Calculated properties

amorphous SiO2 with 4.1 OH per nm², reaction [C2H3O2]* + Zr(NMe2)4 → NMe2* + [C2H3O2]Zr(NMe2)3 (Zr(NMe2)4 = tetrakis(dimethylamido)zirconium) at a full inhibitor layer of acetic acid (bound by AcOH + OH* → C2H3O2* + H2O; 3.4 per nm²), 1.45 nm² cell, gas at 10 Pa / transition-state theory on rev-vdW-DF2//r2SCAN+rVV10 (remark: not checked against measurements; from a constrained structure, not a true saddle; one patch of a glass that a learned potential made; the slab has a lower form; with estimated vibrations) / log10 of the net rate per site in s⁻¹ at 150 °C, ignoring competing reactions: -0.3 / log10 of the net rate per site in s⁻¹ at 250 °C, ignoring competing reactions: -1.3 / log10 of the net rate per site in s⁻¹ at 350 °C, ignoring competing reactions: -1.9
clean W(110), reaction [S]* + Mo(MeCp)(CO)2(NO) → [S]Mo(MeCp)(CO)(NO)* + CO (Mo(MeCp)(CO)2(NO) = dicarbonyl(methylcyclopentadienyl)(nitrosyl)molybdenum) at a full inhibitor layer of butanethiol (bound by BuSH → C4H9* + S* + ½ H2; 2.7 per nm²), 1.48 nm² cell, gas at 10 Pa / transition-state theory on optB88-vdW//r2SCAN+rVV10 (remark: not checked against measurements; with estimated vibrations) / log10 of the net rate per site in s⁻¹ at 150 °C, ignoring competing reactions: -11.4 / log10 of the net rate per site in s⁻¹ at 250 °C, ignoring competing reactions: -10.2 / log10 of the net rate per site in s⁻¹ at 350 °C, ignoring competing reactions: -9.4
clean Cu(111), reaction MoO2Cl2 → MoO2Cl* + Cl* at a full inhibitor layer of ethanol (bound by EtOH → C2H5O* + ½ H2; 4.7 per nm²), less one molecule per cell,, 1.48 nm² cell, gas at 10 Pa / transition-state theory on rev-vdW-DF2//r2SCAN+rVV10 (remark: not checked against measurements; the inhibitors move aside, over an unknown barrier; the product can fall back, so it assumes a further step that takes 1 s; with estimated vibrations) / log10 of the net rate per site in s⁻¹ at 250 °C, ignoring competing reactions: -1.5 / log10 of the net rate per site in s⁻¹ at 400 °C, ignoring competing reactions: -4.0 / log10 of the net rate per site in s⁻¹ at 550 °C, ignoring competing reactions: -5.6
amorphous Si3N4 with 4.3 NH2 and 4.3 NH per nm², reaction N-[C3H7Cl2Si]* + MoO2Cl2 → N-MoOCl2(O[C3H7Cl2Si])* at a full inhibitor layer of trichloro(propyl)silane (bound by Si(nPr)Cl3 + H* → SiC3H7Cl2* + HCl; 2.6 per nm²), less one molecule per cell,, 1.16 nm² cell, gas at 10 Pa / transition-state theory on optB88-vdW//r2SCAN+rVV10 (remark: not checked against measurements; an unconfirmed saddle; its edge-sharing tetrahedra may be unusually reactive; one patch of a glass that a learned potential made; the product can fall back, so it assumes a further step that takes 1 s; the slab has a lower form; with estimated vibrations) / log10 of the net rate per site in s⁻¹ at 250 °C, ignoring competing reactions: -14.7 / log10 of the net rate per site in s⁻¹ at 400 °C, ignoring competing reactions: -11.6 / log10 of the net rate per site in s⁻¹ at 550 °C, ignoring competing reactions: -11.3
a-Al2O3 (7.2 OH/nm²), reaction O-H* + Ru(EtCp)(dmpd) → O-Ru(EtCp)* + Hdmpd (Ru(EtCp)(dmpd) = (2,4-dimethylpentadienyl)(ethylcyclopentadienyl)ruthenium), 1.11 nm² cell, gas at 10 Pa / transition-state theory on optB88-vdW//r2SCAN+rVV10 (remark: r2SCAN+rVV10 missed its lab check on sticking probabilities; crowded by its periodic images; one patch of a glass that a learned potential made; the slab has a lower form) / log10 of the net rate per site in s⁻¹ at 150 °C, ignoring competing reactions: -2.9 / log10 of the net rate per site in s⁻¹ at 250 °C, ignoring competing reactions: -1.3 / log10 of the net rate per site in s⁻¹ at 350 °C, ignoring competing reactions: -1.5 / log10 of the net rate per site in s⁻¹ at 450 °C, ignoring competing reactions: -1.6
a-HfO2 (6.7 OH/nm²), reaction Hf(NEtMe)4 → HfC12H32N4(H)* (in which the surface's O-H bond parts, with what it took from the surface in brackets; Hf(NEtMe)4 = tetrakis(ethylmethylamido)hafnium) at a full inhibitor layer of butanethiol (bound by BuSH + OH* → C4H9S* + H2O; 3.3 per nm²), less one molecule per cell,, 1.19 nm² cell, gas at 10 Pa / transition-state theory on optB88-vdW//r2SCAN+rVV10 (remark: not checked against measurements; from a constrained structure, not a true saddle; one patch of a glass that a learned potential made; the product can fall back, so it assumes a further step that takes 1 s; with estimated vibrations) / log10 of the net rate per site in s⁻¹ at 150 °C, ignoring competing reactions: 2.7 / log10 of the net rate per site in s⁻¹ at 250 °C, ignoring competing reactions: -1.4 / log10 of the net rate per site in s⁻¹ at 350 °C, ignoring competing reactions: -4.4
(2×2)-O/Ru(0001) with 1/4 ML of O at hcp sites, reaction H2 → H* + H* (with one H going to the surface's O), 1.01 nm² cell, gas at 10 Pa / transition-state theory on optB88-vdW//r2SCAN+rVV10 (remark: r2SCAN+rVV10 missed its lab check on barriers; the product can fall back, so it assumes a further step that takes 1 s; with estimated vibrations) / log10 of the net rate per site in s⁻¹ at 150 °C, ignoring competing reactions: -8.0 / log10 of the net rate per site in s⁻¹ at 250 °C, ignoring competing reactions: -8.6 / log10 of the net rate per site in s⁻¹ at 350 °C, ignoring competing reactions: -8.9 / log10 of the net rate per site in s⁻¹ at 450 °C, ignoring competing reactions: -9.2
clean C54-TiSi2(001), reaction [C4H9O3P]H* + MoCl5 → [C4H9O3P]MoCl4* + HCl at a full inhibitor layer of butylphosphonic acid (bound by BuPO3H2 → PC4H10O3* + H*; 3.8 per nm²), 1.57 nm² cell, gas at 10 Pa / transition-state theory on r2SCAN+rVV10 (remark: not checked against measurements; each molecule is taken to wait as the bound ion; from a constrained structure, not a true saddle; the adsorbed precursor is ionized, so this holds only at about one per cell; the constraint may raise the top; the products lie above the transition state; the separated products may be too high; the slab has a lower form; with estimated vibrations) / log10 of the net rate per site in s⁻¹ at 250 °C, ignoring competing reactions: -3.3 / log10 of the net rate per site in s⁻¹ at 400 °C, ignoring competing reactions: -0.1 / log10 of the net rate per site in s⁻¹ at 550 °C, ignoring competing reactions: 1.2